Simulation summary

With r²SCAN+rVV10, we obtain for antipolar orthorhombic (Pbca) Hf0.5Zr0.5O2 with Ce on 6.25% of the cation sites (clamped to the polar phase's (111) plane at -3% biaxial strain, in its own lowest orientation, one quasi-random Hf15Zr15Ce2O64 cell) a CN_eff(O) of 3.4 and a mean interatomic distance from O to its bonded neighbors of 2.125 angstrom.

Calculations on Al-doped tetragonal (P42/nmc) Hf<sub>0.5</sub>Zr<sub>0.5</sub>O<sub>2</sub> with Al on 12.5% of cation sites and compensating vacancies on 3.12% of O sites (stress-free, Hf<sub>14</sub>Zr<sub>14</sub>Al<sub>4</sub>O<sub>62</sub> SQS supercell, one configuration) with r²SCAN+rVV10 (remark: the tetragonal cell is distorted, and is tetragonal only on average) yield a CN_eff(O) of 3.1 and a mean interatomic distance from O to its bonded neighbors of 2.084 angstrom.

Calculations on Y-doped tetragonal (P42/nmc) Hf<sub>0.5</sub>Zr<sub>0.5</sub>O<sub>2</sub> with Y on 6.25% of cation sites and compensating vacancies on 1.56% of O sites (epitaxially strained to the (001) plane of the polar phase at +2% biaxial strain, in its own lowest-energy orientation, single Hf<sub>15</sub>Zr<sub>15</sub>Y<sub>2</sub>O<sub>63</sub> SQS) with r²SCAN+rVV10 (remark: the tetragonal cell is distorted, and is tetragonal only on average) yield a CN_eff(O) of 3.3 and a mean interatomic distance from O to its bonded neighbors of 2.130 angstrom.

With r²SCAN+rVV10, we obtain for tetragonal (P42/nmc) Hf<sub>0.5</sub>Zr<sub>0.5</sub>O<sub>2</sub> doped with 6.25 at.% Ge (cation basis) (epitaxially strained to the (111) plane of the polar phase at 0% biaxial strain, in its own lowest-energy orientation, single Hf<sub>15</sub>Zr<sub>15</sub>Ge<sub>2</sub>O<sub>64</sub> SQS) a CN_eff(O) of 3.0 and a mean interatomic distance from O to its bonded neighbors of 2.093 angstrom.

Calculations on Ce-substituted Pbca Hf<sub>0.5</sub>Zr<sub>0.5</sub>O<sub>2</sub> (antipolar orthorhombic), Ce/(all cations) = 37.5% (stress-free, Ce<sub>12</sub>Hf<sub>10</sub>Zr<sub>10</sub>O<sub>64</sub> SQS supercell, one configuration) with r²SCAN+rVV10 yield a CN_eff(O) of 3.4 and a mean interatomic distance from O to its bonded neighbors of 2.193 angstrom.

Calculations on monoclinic (P21/c) Hf0.5Zr0.5O2 with Sn on 6.25% of the cation sites and uncompensated vacancies on 1.56% of the O sites (stress-free, one quasi-random Hf15Zr15Sn2O63 cell) with r²SCAN+rVV10 yield a CN_eff(O) of 3.4 and a mean interatomic distance from O to its bonded neighbors of 2.133 angstrom.

With r²SCAN+rVV10, we obtain for Ca-doped tetragonal (P42/nmc) Hf<sub>0.5</sub>Zr<sub>0.5</sub>O<sub>2</sub> with Ca on 3.12% of cation sites and compensating vacancies on 1.56% of O sites (epitaxially strained to the (111) plane of the polar phase at -1% biaxial strain, in its own lowest-energy orientation, single Zr<sub>16</sub>Hf<sub>15</sub>CaO<sub>63</sub> SQS) (remark: the tetragonal cell is distorted, and is tetragonal only on average) a CN_eff(O) of 3.4 and a mean interatomic distance from O to its bonded neighbors of 2.143 angstrom.

Calculations on polar orthorhombic (Pca21) ZrO2 with Al on 12.5% of the cation sites and Ta on 12.5% of the cation sites (stress-free, one quasi-random Zr24Al4Ta4O64 cell) with r²SCAN+rVV10 yield a CN_eff(O) of 3.0 and a mean interatomic distance from O to its bonded neighbors of 2.079 angstrom.

Calculations on polar orthorhombic (Pca21) Hf0.5Zr0.5O2 with Er on 6.25% of the cation sites and compensating vacancies on 1.56% of the O sites ((111) film at +2% biaxial strain, one quasi-random Hf15Zr15Er2O63 cell) with r²SCAN+rVV10 yield a CN_eff(O) of 3.3 and a mean interatomic distance from O to its bonded neighbors of 2.150 angstrom.

Calculations on yttrium–germanium co-doped tetragonal ZrO<sub>2</sub> (P42/nmc), on 12.5% and 6.25% of cation sites respectively, with 3.12% of O sites vacant as compensation (stress-free, Zr<sub>26</sub>Y<sub>4</sub>Ge<sub>2</sub>O<sub>62</sub> SQS supercell, one configuration) with r²SCAN+rVV10 yield a CN_eff(O) of 3.2 and a mean interatomic distance from O to its bonded neighbors of 2.123 angstrom.

With r²SCAN+rVV10, we obtain for Ce-doped m-Hf<sub>0.5</sub>Zr<sub>0.5</sub>O<sub>2</sub> (P21/c), 12.5 cat% Ce (epitaxially strained to the (001) plane of the polar phase at -2% biaxial strain, in its own lowest-energy orientation, single Hf<sub>14</sub>Zr<sub>14</sub>Ce<sub>4</sub>O<sub>64</sub> SQS) (remark: the monoclinic phase is strongly distorted) a CN_eff(O) of 3.3 and a mean interatomic distance from O to its bonded neighbors of 2.135 angstrom.

With r²SCAN+rVV10, we obtain for tetragonal (P42/nmc) Hf<sub>0.5</sub>Zr<sub>0.5</sub>O<sub>2</sub> doped with Ge on 3.12% of the cation sites, plus uncompensated vacancies on 1.56% of the O sites (stress-free, Zr<sub>16</sub>Hf<sub>15</sub>GeO<sub>63</sub> SQS supercell, one configuration) (remark: the tetragonal cell is distorted, and is tetragonal only on average; the atoms moved further after the cell was relaxed, which leaves some stress) a CN_eff(O) of 3.3 and a mean interatomic distance from O to its bonded neighbors of 2.132 angstrom.